Calculated properties

According to transition-state theory on optB88-vdW//r2SCAN+rVV10, the reaction AlMe2(OiPr) → C5H12AlO* + H* (by C-H scission; AlMe2(OiPr) = isopropoxodimethylaluminium) at a full inhibitor layer of acetic acid (bound by AcOH → C2H3O2* + ½ H2; 6.7 per nm²), less one molecule per cell, on bare Cu(111) (1.48 nm² cell, gas at 10 Pa) (remark: not checked against measurements; assumes that the H is carried off; the inhibitors move aside, over an unknown barrier; with estimated vibrations) has a log10 of the net rate per site in s⁻¹, ignoring competing reactions (150 °C) of -5.7, a log10 of the net rate per site in s⁻¹, ignoring competing reactions (250 °C) of -4.6 and a log10 of the net rate per site in s⁻¹, ignoring competing reactions (350 °C) of -4.1.